Computed values

When the gas-phase dissociative electron attachment e⁻ + SiEtCl → SiEt + Cl⁻ is calculated with ωB97M-V//ωB97X-D3(BJ) (remark: not checked against measurements), the 0 K thermochemical threshold energy is 1.06 eV. We ran HSE06 ΔSCF on r2SCAN geometries on the complex formed by an oxygen interstitial and an oxygen interstitial in monoclinic HfO2 (charge -2, atom: O with 3 Hf at 2.06 to 2.28 Å and 4 O at 2.39 to 2.61 Å, 2.4 Å from the defect) (remark: such values missed their lab check) and found that its O 1s XPS chemical shift vs. the equivalent site in the defect-free crystal is -1.06 eV and its O 1s core-level binding energy shift relative to the average over O sites in the perfect crystal is -1.32 eV. When the reaction RuO4 → RuO3* + O* at a full inhibitor layer of trichloro(propyl)silane (bound by Si(nPr)Cl3 → SiC3H7Cl* + 2 Cl*; 1.3 per nm²) on clean (0001) facet of Ru (1.57 nm² supercell, gas pressure 10 Pa) is calculated with transition-state theory on optB88-vdW//r2SCAN+rVV10 (remark: not checked against measurements; from a constrained structure, not a true saddle; its electronic state is in doubt; other bonds change too; with estimated vibrations), the common logarithm of the net per-site reaction rate in s⁻¹ at 150 °C, competition from other reactions ignored is 4.3, the common logarithm of the net per-site reaction rate in s⁻¹ at 250 °C, competition from other reactions ignored is 4.3 and the common logarithm of the net per-site reaction rate in s⁻¹ at 350 °C, competition from other reactions ignored is 4.2. We ran r2SCAN meta-GGA on a Zn atom (bonded to 4 O; to 5 O without the defect; 2.48 Å from the defect) at an O vacancy (charge 0; the missing O was bonded to 1 In and 3 Zn; nearest metals Zn at 1.7 Å, Zn at 1.9 Å, In at 2.0 Å, Zn at 2.5 Å and Ga at 3.5 Å) in InGaZnO4 (amorphous) (remark: not checked against measurements; a learned potential made the glass; it may ionize in a larger cell; with the core hole its sign may differ) and found that its initial-state zinc 1s core-electron binding energy minus its mean value in the film without defects is 0.08 eV and its initial-state Zn 1s core-level shift (CLS) from the same atom's binding energy in the pristine structure is 0.22 eV. When a hydrogen interstitial defect in diamond-cubic Ge [Fd-3m, no. 227] (at the measured lattice, charge -1, atom: Ge with 1 H at 1.66 Å and 4 Ge at 2.43 to 2.74 Å, 1.7 Å from the defect) is calculated with r2SCAN meta-GGA, the ground-state partial charge on germanium from Bader analysis is 0.27 e and the change in Ge Bader charge relative to the perfect crystal is 0.27 e. We ran r2SCAN+rVV10 on rescaled r2SCAN geometries on O trapped at a vacancy in Ag [Fm-3m] (O next to 4 Ag) (remark: not checked against measurements) and found that its interstitial O–vacancy binding energy without zero-point correction (positive = attractive) is 0.51 eV and its E_b(O–vacancy) for interstitial O (positive = bound, incl. r²SCAN ZPE) is 0.54 eV. When a C atom (in C2H5O; bonded to 2 H, O and C) of reacted EtOH (split into C2H5O (on Zn) and H (on O)) on ZnO(0001) (wurtzite, hydroxylated, 5.6 bridging OH/nm²) (coverage = 0.92/nm2) is calculated with r2SCAN ΔSCF on r2SCAN+rVV10 geometries (remark: not checked against measurements; the slab has an unscreened polarization field; other products may be lower), the core-level C 1s binding-energy shift (relative to C bonded to 2 H, O and C in gaseous EtOH) is -2.88 eV, the initial-state part of the C 1s shift (relative to C bonded to 2 H, O and C in gaseous EtOH) is -1.28 eV and the final-state (screening) part of the C 1s shift (relative to C bonded to 2 H, O and C in gaseous EtOH) is -1.60 eV. When a free-standing [110] nanowire (d = 0.61 nm) of NiAl [Pm-3m, no. 221] (longitudinal transport at 300 K, one 10-atom Al5Ni5 unit per period) is calculated with RPBE on rescaled r2SCAN geometries (remark: not checked against measurements; functionals differ widely on its moments; its moments gain little, and may vanish with more k-points), the ballistic conductance is 4.90 G₀, the area-normalized ballistic conductance is 1.26 ×10¹⁵ S/m², the ballistic conductance per unit area normalised by its bulk value is 1.27 and the conductivity relative to bulk at the same constant relaxation time is 0.790. When the complex formed by a carbon-on-silicon substitution and an oxygen-on-nitrogen substitution in β-Si3N4 [P63/m, no. 176] (charge -2, spin 1/2, on the N site with 3 Si at a mean 1.74 Å, about C1 symmetry, nucleus: Si with 4 N at 1.72 to 1.77 Å, 3.04 Å from the atom with the most spin) is calculated with r2SCAN on HSE06 geometries, the N↑ − N↓ in the atom's Voronoi cell is 0.025 electrons. We ran transition-state theory on rev-vdW-DF2//r2SCAN+rVV10 on the etch step (*Si)GeI3 + HF(g) → *SiH + GeI3F(g) (HF breaking the last Ge-Si back bond) on Si(111), with one H on each top Si atom (1.15 nm² cell) (remark: r2SCAN+rVV10 missed its lab check on barriers) and found that its log10(rate/s⁻¹) per free site, from the gas at 1 Torr and 25 °C is -28.3, its log10(rate/s⁻¹) per free site, from the gas at 1 Torr and 250 °C is -14.9, its log10(rate/s⁻¹) per free site, from the gas at 1 Torr and 600 °C is -7.7, its log10 of the rate constant (s⁻¹) from the adsorbed state at 25 °C is -23.0 and its log10 of the rate constant (s⁻¹) from the adsorbed state at 250 °C is -8.2. We ran r2SCAN+rVV10//rev-vdW-DF2 on POF3* → PF3* + O* on Ir(111) precovered with 2.9 × 10¹⁴ PF3 cm⁻² (periodic surface cell of 1.03 square nanometres) (remark: the same calculation in rev-vdW-DF2 missed its lab check on clean surfaces' barriers) and found that its activation barrier relative to the adsorbed reactant is 0.10 eV, its reverse barrier referenced to the products adsorbed separately is 0.77 eV and its E_TS(covered) − E_TS(clean), both relative to the gas phase is -0.06 eV. We ran optB88-vdW//rev-vdW-DF2 on the reaction Co(EtCp)* → Co* + (EtCp)* on Al/Co-terminated CoAl(110) (remark: this method puts whole depositions too far uphill; the program warned about an electronic state) and found that its reaction energy with each species adsorbed separately is 0.80 eV. When the isolated neutral N–Rb diatomic system (lowest-energy state found, zero impact parameter, as a function of c.m. collision energy) is calculated with scalar-relativistic PBE0 (remark: not checked against measurements), the distance of closest approach at 1 eV is 1.826 Å, the distance of closest approach at 3 eV is 1.559 Å, the distance of closest approach at 10 eV is 1.286 Å, the distance of closest approach at 30 eV is 1.068 Å, the distance of closest approach at 100 eV is 0.838 Å and the distance of closest approach at 300 eV is 0.620 Å. When Ti_4 on clean tetragonal W2N(001) (β-Mo2N structure) (unreacted with the surface) is calculated with r2SCAN+rVV10 (remark: this method missed its lab check; rests on an intact structure that is metastable against reacting with the surface; the slab's magnetism may be an artefact; the surface is metastable, as it has a lower form), the energy of the heaped or upright form less the flat-lying form is 2.99 eV. We ran DD-r2SCAN on an iridium-on-gallium substitution in wurtzite GaN [P63mc, no. 186] (total magnetization (μB): 1 for q = +1, 2 for q = 0) (remark: such barriers missed their lab check, and real ones can be far lower) and found that its E_b (Marcus), electron capture, q = +1 is 0.37 eV and its Marcus barrier height for hole trapping at the defect with charge 0 is 0.80 eV. When aqueous [RuO3(OH)(H2O)] (trigonal bipyramidal, doublet) is calculated with B3LYP-D4/C-PCM with no outer waters, the shortest bond length from Ru to oxo is 1.691 Å, the longest bond length from Ru to oxo is 1.733 Å, the r(Ru-OH) is 1.889 Å and the d(Ru–OH2) is 2.287 Å.